Calculated properties

compound & symmetry & theory & remark & ΔE$_{mix}$ vs. I4/mmm Hf$_2$ZrCN$_2$ and I4/mmm Mo$_2$ZrCN$_2$ [meV per atom] \\
\hline
HfMo$_3$Zr$_2$C$_2$N$_4$ & Amm2 & PET-OMat-S (machine-learned potential) & doubtful: the cell and its end members may not have kept one structure & -18.00 \\